Calculated properties

## rhombohedral VZn8Zr3 (R3m, rhombohedral)
r2SCAN with spin–orbit coupling results
MAE/V: -0.0041 MJ/m³
magnetocrystalline anisotropy (MCA): -0.0049 meV per magnetic atom
spin part of the magnetisation: 0.07 T

## orthorhombic B2Sc2Zn (Cmmm, orthorhombic)
r2SCAN meta-GGA results
theoretical band-gap energy: 0.00 eV

## cubic GeI6PbRb2 (Fm-3m, cubic)
r2SCAN with spin–orbit coupling results
spin splitting of the valence band: 0.00 meV
VB spin-splitting coefficient α: 0.00 eV Å
conduction-band split-off energy: 0.96 eV
spin-splitting energy ΔE (CB): 0.00 meV
spin-splitting coefficient α for conduction electrons: 0.00 eV Å

## SrRuRhAs2 (I-4m2)
r2SCAN meta-GGA results
per-atom electron population of the occupied As(4p) states: 3.7
normalized first moment of the occupied As 4p projected density of states about E_F: -4.38 eV

## triclinic Ge2Mn13 (P-1, triclinic)
r2SCAN meta-GGA results
formation energy from the elements: -0.04 eV atom⁻¹

## monoclinic SrTe2 (C2/c, monoclinic)
r2SCAN+rVV10 results
mean Sr Bader volume: 20.7 Å^3
mean Te Bader volume: 43.8 Å^3

## tetragonal CoPdZn2 (P4/mmm, tetragonal)
r2SCAN meta-GGA results
real part of the dielectric function at 633 nm: -4.5
dielectric loss factor ε″ at 633 nm wavelength: 14

## cubic LaO6PtSr2 (Fm-3m, cubic)
r2SCAN meta-GGA results
average Bader charge of Sr: 1.66 e
average Bader charge of La: 2.04 e
average Bader charge of Pt: 1.87 e
average Bader charge of O: -1.21 e

## tetragonal Ag6Al2Y (P4/mmm, tetragonal)
r2SCAN meta-GGA results
real part of the dielectric function at 633 nm: -14
dielectric loss factor ε″ at 633 nm wavelength: 10

## orthorhombic CoF7Li4 (Imm2, orthorhombic)
HSE06 hybrid DFT results
theoretical band-gap energy: 4.15 eV

## orthorhombic KO4PTl2 (Pmn2_1, orthorhombic)
r2SCAN with spin–orbit coupling results
spin splitting of the valence band: 0.00 meV
VB spin-splitting coefficient α: 0.11 eV Å
spin-splitting energy ΔE (CB): 0.00 meV
spin-splitting coefficient α for conduction electrons: 0.20 eV Å

## tetragonal P2ScZr2 (P4/mbm, tetragonal)
r2SCAN meta-GGA results
bulk modulus: 132 GPa

## K3Ce2ScS6 (C2/m)
r2SCAN+rVV10 results
magnetic moment at the Ce site: 0.99 Bohr magnetons

## orthorhombic S2Y3Zn (Immm, orthorhombic)
r2SCAN meta-GGA results
volume per atom: 22.4 Å³/atom

## MgIrAl (P-62m)
r2SCAN meta-GGA results
remark: metallic, and in good metals electrons carry most of the heat
Pugh's ratio B/G: 3.10
longitudinal sound velocity: 4.74 km/s
transverse acoustic velocity: 2.25 km/s
mean sound speed: 2.53 km/s
θ_D: 298 K
κ_min: 0.80 W/(m·K)

## monoclinic BaLaSb2Se6 (P2_1/c, monoclinic)
r2SCAN with spin–orbit coupling results
spin splitting of the valence band: 0.00 meV
VB spin-splitting coefficient α: 0.00 eV Å
spin-splitting energy ΔE (CB): 0.00 meV
spin-splitting coefficient α for conduction electrons: 0.00 eV Å

## monoclinic Fr2GeS3 (C2/m, monoclinic)
r2SCAN+rVV10 results
hole effective mass along the b axis: 1.8 m_e
hole effective mass m_h* at 11° from [100]: 4.0 m_e
hole effective mass at 11° from the c* axis: 6.0 m_e

## rhombohedral Br8CsPuZn2 (R-3, rhombohedral)
r2SCAN+U results
average Bader charge of Cs: 0.89 e
average Bader charge of Zn: 1.03 e
average Bader charge of Pu: 1.98 e
average Bader charge of Br: -0.62 e

## tetragonal ordered Mg0.5Zn0.5Au (I-4m2, tetragonal)
r2SCAN meta-GGA results
intraband plasma frequency: 6.86 eV
RMS Fermi velocity: 12.5 ×10⁵ m/s
ρλ: 13.5 ×10⁻¹⁶ Ω m²
lowest plasma frequency ω_p: 5.53 eV
maximum plasma frequency: 7.43 eV
ρλ product along the best axis: 12.0 ×10⁻¹⁶ Ω m²

## tetragonal I4STl6 (P4/mnc, tetragonal)
r2SCAN+rVV10 results
first-order pressure coefficient of the electronic gap: -186 meV/GPa
theoretical slope of E_g versus the natural logarithm of volume: 2.94 eV
theoretical direct band gap deformation potential ∂E_g,dir/∂ln V: 2.94 eV
K: 15.8 GPa

## trigonal S2Te4Zr3 (P3m1, trigonal)
r2SCAN+rVV10 results
interband contribution to ε_2 at 0.5 eV: 0.84
interband contribution to ε_2 at 0.75 eV: 5.3
interband contribution to ε_2 at 1 eV: 15
interband contribution to ε_2 at 1.25 eV: 16
interband contribution to ε_2 at 1.5 eV: 13
interband contribution to ε_2 at 2 eV: 11

## monoclinic K2Se4TlU (P2/m, monoclinic)
r2SCAN+rVV10 results
average Bader charge of K: 0.81 e
average Bader charge of Tl: 0.52 e
average Bader charge of U: 1.99 e
average Bader charge of Se: -1.03 e

## orthorhombic LiBeN2H5F4 (lithium hydrazinium fluoroberyllate) (Pna2_1, orthorhombic)
r2SCAN meta-GGA results
DOS effective mass m_d* of the conduction band: 1.8 m_e
conduction-band effective DOS at 300 K: 5.9e+19 per cm³
energy difference between the first and second conduction bands: 0.06 eV
effective hole mass: 6.5 m_e
density of states effective mass of holes: 14 m_e
300 K effective density of valence-band states N_V: 1.2e+21 per cm³

## monoclinic HfMn2Te4 (C2/m, monoclinic)
r2SCAN+rVV10 results
hole effective mass along the a axis: 0.28 m_e
hole effective mass along the b axis: 0.36 m_e
hole effective mass m_h* normal to the (001) plane: 2.5 m_e